Compound & Symmetry & System & expt. & Method & Result \\
\hline
WMo3S3Te5 & Pm & neutral S vacancy (site 2 of 3), 24-atom cell & - & HSE06 & calculated widest gap in the density of states around E$_F$ 0.575 eV; calculated energy gap between occupied and unoccupied states 0.575 eV \\
Zn$_6$Cd$_2$S$_5$Se$_3$ & P3m1, trigonal & neutral S vacancy ($\mathrm{V_{S}}$) (site 3 of 5), calculated in a cell of 48 atoms & - & HLE16 & calculated widest gap in the density of states around E$_F$ 1.965 eV; calculated energy gap between occupied and unoccupied states 1.965 eV \\
Hg$_2$AsCl$_2$ & C2/m, monoclinic & - & - & PBEsol+D3(BJ) & calculated widest gap in the density of states around E$_F$ 1.481 eV; calculated energy gap between occupied and unoccupied states 1.481 eV \\
Al$_4$In$_3$P$_6$As & Cm, monoclinic & neutral In vacancy ($\mathrm{V_{In}}$) (site 2 of 3), calculated in a cell of 42 atoms & - & DD-r²SCANH & calculated widest gap in the density of states around E$_F$ 1.179 eV; largest local spin magnetic moment μ$_{spin}$ 0.341 μ_B \\
zinc-blende ZnSe & F-43m & Ca substituting for Zn, 1 in 16 & ZnSe (F-43m): band gap 2.7 eV (p-type) & HSE06 & calculated widest gap in the density of states around E$_F$ 2.454 eV; calculated energy gap between occupied and unoccupied states 2.454 eV \\
boron monoselenide (BSe) & - & neutral B vacancy ($\mathrm{V_{B}}$) in a sheet, calculated in a cell of 36 atoms & - & HSE06 & calculated widest gap in the density of states around E$_F$ 2.314 eV; calculated energy gap between occupied and unoccupied states 0.000 eV \\
zinc silver selenide (Zn$_8$AgSe$_9$) & Cm, monoclinic & intermediate pair configuration & - & r²SCAN+D3(BJ)-ATM & calculated widest gap in the density of states around E$_F$ 1.722 eV; calculated energy gap between occupied and unoccupied states 0.000 eV \\
La3ScO6 & R-3 & neutral Sc vacancy (site 2 of 2), 40-atom cell & - & HSE06 & calculated widest gap in the density of states around E$_F$ 5.106 eV; calculated energy gap between occupied and unoccupied states 0.177 eV; total magnetic moment per cell 3 μ_B; largest local spin magnetic moment μ$_{spin}$ 0.192 μ_B \\